Calculated properties

a-SiO₂ (4.1 Si-CH₃/nm²), surface Si atom (bonded to 4 O; 3.1 Å below the adsorbate-free surface's top heavy atom) beside reacted Hf(OiPr)4 (split into C9H21HfO3 (on O) and C3H7O (on Si)), coverage 0.34 per nm² | r2SCAN+rVV10 (remark: one small patch, and a learned potential made the glass; other products may be lower) | shortest bond length Si-O: 1.61 Å | longest bond length Si-O: 1.63 Å